Simulation summary

When VTaCuO$_{6}$ (P2$_{1}$/c) is calculated with DFT-r2SCAN, the magnetic moment is 0.00 μB/atom.

When AlSiTe (R-3m) is calculated with optB86b-vdW, the magnetic moment is 0.00 μB/atom.

We ran DFT-r2SCAN on Be$_{5}$CO$_{5}$ (Cm) and found that its magnetic moment is 0.00 μB/atom.

When NbTiN$_{2}$ (P6$_{3}$/mmc) is calculated with DFT-PBEsol, the magnetic moment is 0.00 μB/atom.

We ran DFT-r2SCAN on Np2Fe3Co (P63/mmc) and found that its magnetic moment is 0.03 μB/atom.

We ran DFT-r2SCAN on W$_{2}$Na$_{2}$O$_{7}$ (Pnma) and found that its magnetic moment is 0.00 μB/atom.

When Ir$_{4}$VNbSc$_{2}$Sb$_{4}$ (I$\bar{4}$) is calculated with DFT-r2SCAN, the magnetic moment is 0.00 μB/atom.

We ran r2SCAN+rVV10 on AuCa$_{2}$O$_{3}$ (C2/m) and found that its magnetic moment is 0.00 μB/atom.

We ran r2SCAN+rVV10 on Bi$_{4}$Te (Cm) and found that its magnetic moment is 0.00 μB/atom.

We ran DFT-r2SCAN on Bi$_{2}$Mg$_{2}$Ba (P$\bar{3}$m1) and found that its magnetic moment is 0.00 μB/atom.

We ran r2SCAN+rVV10 on SnLi$_{2}$O$_{3}$ (C2/m) and found that its magnetic moment is 0.00 μB/atom.

We ran DFT-HSE06 on α-BiB$_{3}$O$_{6}$ (C2) and found that its magnetic moment is 0.00 μB/atom.

When GaGeAs (P41212) is calculated with r2SCANh, the magnetic moment is 0.00 μB/atom.

When KCuS2 (C2/c) is calculated with DFT-r2SCAN, the magnetic moment is 0.00 μB/atom.

When TaScO$_{4}$ (P$\bar{4}$2$_{1}$m) is calculated with DFT-r2SCAN, the magnetic moment is 0.00 μB/atom.

We ran DFT-HSE06 on Nb$_{3}$TaB$_{4}$O$_{16}$ (P$\bar{4}$m2) and found that its magnetic moment is 0.00 μB/atom.

When W$_{3}$La$_{2}$O$_{12}$ (Pbcn) is calculated with r2SCAN0, the magnetic moment is 0.00 μB/atom.

When Lu3HfV3OsB16 (Pm) is calculated with DFT-HSE06, the magnetic moment is 0.03 μB/atom.

When V$_{3}$B$_{2}$ (P4/mbm) is calculated with DFT-r2SCAN, the magnetic moment is 0.00 μB/atom.

When BiAsO$_{2}$S (P2$_{1}$/c) is calculated with r2SCAN+D4, the magnetic moment is 0.00 μB/atom.

When MgLa$_{3}$H$_{4}$ (P4/mmm) is calculated with DFT-r2SCAN, the magnetic moment is 0.00 μB/atom.

When Sn$_{3}$Pt$_{4}$Zr$_{3}$YSb (P$\bar{4}$3m) is calculated with DFT-r2SCAN, the magnetic moment is 0.00 μB/atom.

We ran r2SCAN+U on PtCoO$_{3}$ (R$\bar{3}$) and found that its magnetic moment is 0.00 μB/atom.

We ran DFT-HSE06 on Ir$_{2}$SnBaO$_{6}$ (R$\bar{3}$) and found that its magnetic moment is 0.00 μB/atom.